Computed values

| Compound | System | Method | Remark | Result |
|---|---|---|---|---|
| β-SiC | C-site Hf | DD-RSH-CAM | a charge may not be stable | highest thermodynamically stable charge state 4 e |
| oxygen vacancy (V_O) in the vicinity of the Al2O3/GaN(0001) interface | 1.7 Å inside the a-Al2O3 layer, measured from interface 2 with the N-face (000-1) of GaN, site bonded to 3 Al atoms | HISS | one site in one model; the defect moves or rebonds away from this site; a lower structure may be missing; the same calculation in HSE06 missed its lab check | Et − Ev (+2/0), GaN 2.66 eV |